derived from HSE06 and from r2SCAN's bands fitted to HSE06's (with spin-orbit coupling) run on NaScS2 (sodium scandium sulfide) [Fd-3m], temperature: 300, bands: hse06, carriers: holes, doping: 19 finished: theoretical Eg (with SOC) = 2.55 eV
r2SCAN's bands with HSE06's correction to the gap (with spin-orbit coupling) run on cubic double perovskite Ba2ZnWO6, temperature: 300, carriers: holes, doping: 19 finished: theoretical Eg (with SOC) = 4.51 eV